First-principles data

first transition state in the aqueous oxidation of the Si-C bond of Si(OSiH3)(OH)2-CH3 (a cluster model of a low-k organosilicate) by H2O2, 3 further explicit waters, etchant at 1 mol/L, multistep oxidation; at this point: Si-O forms and 2 H transfers by ωB97M-V/SMD//B3LYP-D4 => Si(central)–C(leaving) Wiberg index 0.75, central Si atomic charge (IAO) 1.77 e, IAO partial charge of the leaving carbon atom -0.92 e, WBI(Si–O, forming) 0.41
intermediate in the aqueous cleavage of the Si-C bond of Si(OH)3-CH2F (a cluster model of a low-k film, as made or after a plasma) by F⁻, 3 further explicit waters, etchant at 1 mol/L, associative path; at this point: adduct by ωB97M-V/SMD//B3LYP-D4 => Si(central)–C(leaving) Wiberg index 0.71, central Si atomic charge (IAO) 1.81 e, IAO partial charge of the leaving carbon atom -0.38 e, Si-F WBO (newly formed bond) 0.43